Formula & Symmetry & Case & Method & Remark & Result \\
\hline
diamond-cubic Ge & Fd-3m & Ta on Ge's site, with the pure elements as reservoirs & r²SCAN with HSE06 band edges & an unsure finite-size correction; not checked against measurements & E$_{form}$ (E$_F$ at midgap) 2.98 eV; thermodynamically stable charge state at E$_F$ = E$_{VBM}$ + E$_g$/2 -1 e \\
alpha-silicon nitride & - & Si-site Zn, 6c Wyckoff site, 4 N neighbors at an average of 1.73 Å, chemical potentials referenced to the elemental phases (Δμ$_i$ = 0) & r²SCAN with HSE06 band edges & not checked against measurements & E$_{form}$ (E$_F$ at midgap) 3.32 eV; thermodynamically stable charge state at E$_F$ = E$_{VBM}$ + E$_g$/2 -2 e \\
α-arsenic selenide & - & As-site Hf, 3-fold Se-coordinated 4e site, d$_{avg}$ = 2.42 Å, each μ fixed at its elemental-phase value & rev-vdW-DF2 with HSE06 band edges & not checked against measurements & E$_{form}$ (E$_F$ at midgap) -1.97 eV; thermodynamically stable charge state at E$_F$ = E$_{VBM}$ + E$_g$/2 1 e \\
cubic BAs & F-43m & interstitial P, with the pure elements as reservoirs & rev-vdW-DF2 with HSE06 band edges & a lower state may be missing; not converged with the cell's size; not checked against measurements & E$_{form}$ (E$_F$ at midgap) 6.54 eV; thermodynamically stable charge state at E$_F$ = E$_{VBM}$ + E$_g$/2 -1 e \\
α-quartz germania & - & Ge-site Sn, Δμ$_i$ = 0 for all elements, relative to the elemental phases & r²SCAN with HSE06 band edges & not checked against measurements & E$_{form}$ (E$_F$ at midgap) 0.93 eV; thermodynamically stable charge state at E$_F$ = E$_{VBM}$ + E$_g$/2 0.00 e \\
alpha-gallium(III) nitride & - & Ga-site Co, Δμ$_i$ = 0 for all elements, relative to the elemental phases & rev-vdW-DF2 with HSE06 band edges & not checked against measurements & E$_{form}$ (E$_F$ at midgap) 3.08 eV; thermodynamically stable charge state at E$_F$ = E$_{VBM}$ + E$_g$/2 0.00 e \\
zinc-blende GeSi & F-43m & Ga on Si's site, with the pure elements as reservoirs & HSE & not checked against measurements & E$_{form}$ (E$_F$ at midgap) 0.07 eV; thermodynamically stable charge state at E$_F$ = E$_{VBM}$ + E$_g$/2 -1 e; defect formation energy ΔH$_D$,q (q = 0, E$_F$ = E$_V$) 0.46 eV; defect formation energy ΔH$_D$,q (q = -1, E$_F$ = E$_V$) 0.62 eV \\
Zn2SnO4 & P4122 & Er on Zn's site, on the 4c site with 4 O neighbours at a mean 1.99 Å, with the pure elements as reservoirs & HSE & the guest's 4f shell is frozen; not checked against measurements & E$_{form}$ (E$_F$ at midgap) -5.28 eV; thermodynamically stable charge state at E$_F$ = E$_{VBM}$ + E$_g$/2 1 e; defect formation energy ΔH$_D$,q (q = +1, E$_F$ = E$_V$) -6.95 eV \\
YAl$_3$N$_4$ & Cm, #8 & N-site F, atomically ordered alloy, substitution at the 2a Wyckoff site, 4 neighbouring Al atoms, average site–Al distance 2.02 Å, atoms exchanged with the pure elements & rev-vdW-DF2 with HSE06 band edges & not checked against measurements & E$_{form}$ (E$_F$ at midgap) -2.38 eV; thermodynamically stable charge state at E$_F$ = E$_{VBM}$ + E$_g$/2 2 e \\
polar orthorhombic zirconium dioxide & - & Zr-site P, Δμ$_i$ = 0 for all elements, relative to the elemental phases & HSE & a hybrid suits this metal reservoir poorly; not checked against measurements & E$_{form}$ (E$_F$ at midgap) 5.99 eV; thermodynamically stable charge state at E$_F$ = E$_{VBM}$ + E$_g$/2 1 e; defect formation energy ΔH$_D$,q (q = +1, E$_F$ = E$_V$) 3.22 eV; defect formation energy ΔH$_D$,q (q = -1, E$_F$ = E$_V$) 10.20 eV \\
zinc-blende aluminum arsenide & - & Cl interstitial defect, Δμ$_i$ = 0 for all elements, relative to the elemental phases & rev-vdW-DF2 with HSE06 band edges & a lower state may be missing; not checked against measurements & E$_{form}$ (E$_F$ at midgap) 1.10 eV; thermodynamically stable charge state at E$_F$ = E$_{VBM}$ + E$_g$/2 1 e \\
β-gallium(III) oxide & - & Ga-site Rh, 4i lattice site bonded to 6 O, mean bond length 2.00 Å, formation energies referenced to the elements in their standard phases & HSE & a hybrid suits this metal reservoir poorly; not checked against measurements & E$_{form}$ (E$_F$ at midgap) 2.54 eV; thermodynamically stable charge state at E$_F$ = E$_{VBM}$ + E$_g$/2 0.00 e; defect formation energy ΔH$_D$,q (q = +2, E$_F$ = E$_V$) 0.69 eV; defect formation energy ΔH$_D$,q (q = +1, E$_F$ = E$_V$) 1.01 eV; defect formation energy ΔH$_D$,q (q = 0, E$_F$ = E$_V$) 2.54 eV \\
ordered Hf$_{0.5}$Zr$_{0.5}$O$_2$ & P-1, #2 & O-site Si, ordered alloy, Wyckoff position 2i with 1 Hf, 2 Zr and 1 O neighbors at an average distance of 2.20 Å, chemical potentials of the pure elements & rev-vdW-DF2 with HSE06 band edges & an unsure finite-size correction; not checked against measurements & E$_{form}$ (E$_F$ at midgap) 5.95 eV; thermodynamically stable charge state at E$_F$ = E$_{VBM}$ + E$_g$/2 4 e \\
cubic STO & - & Ti-site C, Δμ$_i$ = 0 for all elements, relative to the elemental phases & rev-vdW-DF2 with HSE06 band edges & not checked against measurements & E$_{form}$ (E$_F$ at midgap) 7.18 eV; thermodynamically stable charge state at E$_F$ = E$_{VBM}$ + E$_g$/2 0.00 e \\
BN & F-43m & O on N's site, with the pure elements as reservoirs & rev-vdW-DF2 with HSE06 band edges & not checked against measurements & E$_{form}$ (E$_F$ at midgap) -0.12 eV; thermodynamically stable charge state at E$_F$ = E$_{VBM}$ + E$_g$/2 1 e \\
Aurivillius-phase SBT & Cmc2$_1$, #36 & Bi-site Hf, Δμ$_i$ = 0 for all elements, relative to the elemental phases & HSE & a hybrid suits this metal reservoir poorly; not checked against measurements & E$_{form}$ (E$_F$ at midgap) -6.42 eV; thermodynamically stable charge state at E$_F$ = E$_{VBM}$ + E$_g$/2 1 e; defect formation energy ΔH$_D$,q (q = +1, E$_F$ = E$_V$) -8.31 eV \\
In3AlAs4 & P-43m & interstitial H, an ordered alloy, with the pure elements as reservoirs & r²SCAN+rVV10 with HSE06 band edges & a lower state may be missing; not checked against measurements & E$_{form}$ (E$_F$ at midgap) 0.93 eV; thermodynamically stable charge state at E$_F$ = E$_{VBM}$ + E$_g$/2 1 e \\
wurtzite beryllia & - & Be-site Co, Δμ$_i$ = 0 for all elements, relative to the elemental phases & HSE & a hybrid suits this metal reservoir poorly; not checked against measurements & E$_{form}$ (E$_F$ at midgap) 3.80 eV; thermodynamically stable charge state at E$_F$ = E$_{VBM}$ + E$_g$/2 0.00 e; defect formation energy ΔH$_D$,q (q = +1, E$_F$ = E$_V$) 1.84 eV; defect formation energy ΔH$_D$,q (q = 0, E$_F$ = E$_V$) 3.80 eV; defect formation energy ΔH$_D$,q (q = -1, E$_F$ = E$_V$) 10.36 eV; defect formation energy ΔH$_D$,q (q = -2, E$_F$ = E$_V$) 19.05 eV \\
α-aluminum oxide & R-3c, #167 & Al-site As, Δμ$_i$ = 0 for all elements, relative to the elemental phases & rev-vdW-DF2 with HSE06 band edges & not checked against measurements & E$_{form}$ (E$_F$ at midgap) 7.41 eV; thermodynamically stable charge state at E$_F$ = E$_{VBM}$ + E$_g$/2 0.00 e \\
tetragonal PTO & - & Na interstitial defect, Δμ$_i$ = 0 for all elements, relative to the elemental phases & r²SCAN with HSE06 band edges & a lower state may be missing; not checked against measurements & E$_{form}$ (E$_F$ at midgap) 0.44 eV; thermodynamically stable charge state at E$_F$ = E$_{VBM}$ + E$_g$/2 1 e \\
c-silicon & - & Pb on a lattice site, Δμ$_i$ = 0 for all elements, relative to the elemental phases & HSE & not checked against measurements & E$_{form}$ (E$_F$ at midgap) 1.40 eV; thermodynamically stable charge state at E$_F$ = E$_{VBM}$ + E$_g$/2 0.00 e; defect formation energy ΔH$_D$,q (q = 0, E$_F$ = E$_V$) 1.40 eV \\
zinc-blende indium(III) arsenide & - & Na interstitial defect, Δμ$_i$ = 0 for all elements, relative to the elemental phases & rev-vdW-DF2 with HSE06 band edges & a lower state may be missing; not checked against measurements & E$_{form}$ (E$_F$ at midgap) -0.35 eV; thermodynamically stable charge state at E$_F$ = E$_{VBM}$ + E$_g$/2 1 e \\
4H-silicon carbide & - & H interstitial defect, Δμ$_i$ = 0 for all elements, relative to the elemental phases & rev-vdW-DF2 with HSE06 band edges & a lower state may be missing; not checked against measurements & E$_{form}$ (E$_F$ at midgap) 2.22 eV; thermodynamically stable charge state at E$_F$ = E$_{VBM}$ + E$_g$/2 1 e \\
2H-tungsten disulphide & P6$_3$/mmc, #194 & W-site B, Δμ$_i$ = 0 for all elements, relative to the elemental phases & r²SCAN+rVV10 with HSE06 band edges & not checked against measurements & E$_{form}$ (E$_F$ at midgap) 5.06 eV; thermodynamically stable charge state at E$_F$ = E$_{VBM}$ + E$_g$/2 -1 e \\
wurtzite AlN & P63mc & interstitial Pd, with the pure elements as reservoirs & rev-vdW-DF2 with HSE06 band edges & a lower state may be missing; not checked against measurements & E$_{form}$ (E$_F$ at midgap) 6.91 eV; thermodynamically stable charge state at E$_F$ = E$_{VBM}$ + E$_g$/2 0.00 e \\
cubic aluminum antimonide & - & Ni interstitial defect, Δμ$_i$ = 0 for all elements, relative to the elemental phases & r²SCAN+rVV10 with HSE06 band edges & a lower state may be missing; not checked against measurements & E$_{form}$ (E$_F$ at midgap) 1.21 eV; thermodynamically stable charge state at E$_F$ = E$_{VBM}$ + E$_g$/2 0.00 e \\
rhombohedral LN & R3c, #161 & Li-site Sn, Δμ$_i$ = 0 for all elements, relative to the elemental phases & HSE & not checked against measurements & E$_{form}$ (E$_F$ at midgap) 0.35 eV; thermodynamically stable charge state at E$_F$ = E$_{VBM}$ + E$_g$/2 3 e; defect formation energy ΔH$_D$,q (q = +3, E$_F$ = E$_V$) -7.50 eV; defect formation energy ΔH$_D$,q (q = +1, E$_F$ = E$_V$) 0.85 eV \\
YAG (yttrium aluminum garnet) & Ia-3d, #230 & Y-site W, Δμ$_i$ = 0 for all elements, relative to the elemental phases & r²SCAN with HSE06 band edges & not checked against measurements & E$_{form}$ (E$_F$ at midgap) 6.85 eV; thermodynamically stable charge state at E$_F$ = E$_{VBM}$ + E$_g$/2 1 e \\
rutile titania & P4$_2$/mnm, #136 & Ti-site Au, Δμ$_i$ = 0 for all elements, relative to the elemental phases & rev-vdW-DF2 with HSE06 band edges & not checked against measurements & E$_{form}$ (E$_F$ at midgap) 10.42 eV; thermodynamically stable charge state at E$_F$ = E$_{VBM}$ + E$_g$/2 -1 e \\
wurtzite ZnO & P63mc & Mo on Zn's site, with the pure elements as reservoirs & r²SCAN with HSE06 band edges & an unsure finite-size correction; not checked against measurements & E$_{form}$ (E$_F$ at midgap) -0.30 eV; thermodynamically stable charge state at E$_F$ = E$_{VBM}$ + E$_g$/2 3 e \\
α-As2Te3 & C2/m & C on As's site, on the 4i site with 3 Te neighbours at a mean 2.67 Å, with the pure elements as reservoirs & HSE & a lower state may be missing; not checked against measurements & E$_{form}$ (E$_F$ at midgap) 3.65 eV; thermodynamically stable charge state at E$_F$ = E$_{VBM}$ + E$_g$/2 1 e; defect formation energy ΔH$_D$,q (q = +1, E$_F$ = E$_V$) 3.26 eV; defect formation energy ΔH$_D$,q (q = 0, E$_F$ = E$_V$) 3.73 eV \\
CuAu-I Ga$_{0.5}$Al$_{0.5}$As & - & Ga-site Mn, ordered alloy, chemical potentials referenced to the elemental phases & r²SCAN with HSE06 band edges & not checked against measurements & E$_{form}$ (E$_F$ at midgap) 0.44 eV; thermodynamically stable charge state at E$_F$ = E$_{VBM}$ + E$_g$/2 -1 e \\